Calculated properties

Calculations on orthorhombic Pt3Mg2NdLi3 (space group #38) with DFT-r2SCAN yield a density of 8.28 g/cc and a total density of states (TDOS) at E_F of 0.359 per eV per atom. Calculations on orthorhombic IrCsO4 (space group #46) with r2SCAN+rVV10 yield a density of 5.71 g/cc, an energy above the lowest-energy combination of other phases of 116 meV/atom and an atomization energy per atom of 4.23 eV atom⁻¹. Calculations on rhombohedral TaScMn2O6 (space group #146) with DFT-r2SCAN yield a density of 6.22 g/cc, an energy above the lowest-energy combination of other phases of 6 meV/atom and an atomization energy per atom of 6.39 eV atom⁻¹. Calculations on monoclinic SnSrSiO5 (space group #15) with DFT-r2SCAN yield a density of 5.05 g/cc and an atomization energy per atom of 5.73 eV atom⁻¹.